Q: What does LAK on r2SCAN geometries give for a Zn atom (neighbours O at 1.94, 1.95, 1.95 and 2.22 Å; nearest metal In at 2.92 Å; 4.21 Å from the defect) at an O vacancy (charge +1; the missing O was bonded to 2 Ga and 2 Zn; nearest metals Ga at 1.6 Å, Zn at 1.9 Å, Zn at 2.4 Å, Ga at 2.4 Å and Zn at 3.5 Å) in a-InGaZnO4 (remark: a learned potential made the glass; this form is never the stable one in HSE06)?
A: The s-projected atomic spin population (PAW sphere) is 0.002 electrons, the p-orbital spin population in the atom's PAW sphere is 0.003 electrons and the l = 2 spin population in the atom's PAW augmentation sphere is 0.001 electrons.

Q: What does rev-vdW-DF2//r2SCAN+rVV10 give for the reaction HCl(g) → Cl(surface) + 1/2 H2(g) on Cl-covered Ir(111) at a coverage of 15.7 Cl atoms/nm², starting from the clean surface (0.76 nm² supercell) (remark: r2SCAN+rVV10 missed its lab check; a rebuilt layer, which a real surface needn't reach)?
A: The coverage-averaged reaction energy, 0 → this coverage is -0.21 eV.

Q: What does PBEsol give for the band of the C-H stretch of CH bonded to two C and Ru (5 modes per cell) at the reacting site after the step O-H* + RuCp2 → O-Ru(C5H5)* + CpH on α-cristobalite SiO2(101) with a single-silanol density of 4.9 nm⁻² (1.6 nm² surface cell) (remark: not checked against measurements; the product may have lower forms)?
A: The IR band intensity per simulation cell (electric field along the surface normal) is 4.3 km/mol.

Task: estimate the r2SCAN+rVV10 result for one CH4 molecule on free-standing graphene with a six-atom hole (one ring) whose 6 rim atoms are replaced by O (in its physisorption well).
Answer: COM–sheet midplane separation 2.14 Å, in-plane separation between the molecular center of mass (COM) and the center of the defect 0.01 Å, molecular Bader charge 0.01 e, nearest H–O distance (H in the molecule, O in the sheet) 3.01 Å, longest C-H bond length in the molecule 1.091 Å and largest sheet-atom displacement 0.01 Å

Task: estimate the HSE06 ΔSCF on r2SCAN+rVV10 geometries result for a C atom (bonded to O and N) of gaseous isocyanic acid (HNCO) (isolated molecule).
Answer: EB(C 1s) (E_vac = 0, calibrated to one experimental line) 296.12 eV and XPS chemical shift of C 1s vs. C bonded to 4 H in CH4(g) 5.28 eV

Task: estimate the HSE06-D3(BJ)//r2SCAN+rVV10 result for the reaction Si-H* + Ru(EtCp)2 → Si-Ru(EtCp)* + EtCpH (Ru(EtCp)2 = bis(ethylcyclopentadienyl)ruthenium) at a full inhibitor layer of butylphosphonic acid (bound by BuPO3H2 + H* → PC4H10O3* + H2; 5.1 per nm²) on Si(100)-(2×1), with one H on each dimer atom (1.18 nm² cell) (remark: not checked against measurements; a surface atom is drawn up, over an unknown barrier; from a constrained structure, not a true saddle; its electronic state is in doubt; other bonds change too).
Answer: energy of the transition state with respect to the separated reactants 6.17 eV and barrier height measured from the adsorbed state 6.78 eV

Q: What does a collision-limit estimate on ωB97M(2)//PBE0-D3(BJ) give for the gas-phase reaction InMe2(OtBu) → InMe2 + OtBu (remark: not checked against measurements)?
A: The upper-bound log10 k(p→∞) at 200 °C, with k in s⁻¹ is -18.8, the upper-bound log10 k(p→∞) at 300 °C, with k in s⁻¹ is -12.1 and the upper-bound log10 k(p→∞) at 400 °C, with k in s⁻¹ is -7.4.

Q: What does PBE0-D3(BJ)//ωB97X-D3(BJ) give for cleavage of the CF3–F bond in gas-phase CF4 (remark: not checked against measurements)?
A: The bond dissociation energy at 0 K is 5.40 eV.